Simulation summary

Ag on Ca's site in CaF2 (Fm-3m) was studied in DD-RSH-CAM (remark: this charge state isn't settled), where its distance between Ag and its nearest neighbor F in the +3 charge state equals 1.83 Å, its off-center distance of the Ag dopant, charge state +3 equals 0.00 Å, its distance between Ag and its nearest neighbor F in the +2 charge state equals 2.11 Å, its off-center distance of the Ag dopant, charge state +2 equals 0.00 Å, its distance between Ag and its nearest neighbor F in the +1 charge state equals 2.07 Å and its off-center distance of the Ag dopant, charge state +1 equals 0.00 Å.